Compound, Space group, Method, Result
CsCrI3, Pbcn, r²SCAN+rVV10, E_f -1.10 eV per atom
orthorhombic Cs2K7Br9, Amm2, r²SCAN+rVV10, E_f -1.91 eV per atom
rhombohedral PdPtSnO6, R3, r²SCAN+rVV10, E_f -0.94 eV per atom
LiBa3Cu2P3, P-62m, r²SCAN+rVV10, volume 23.6 Å³/atom